Compound; Symmetry; Method; Remark; Result
C4H12P10S8; P-1; HSE06+D3(BJ); -; calculated band gap 0.88 eV
CoCuAl; F-43m; LDA; doubtful: it includes the strain energy of another functional's geometry; formation energy 0.20 eV per atom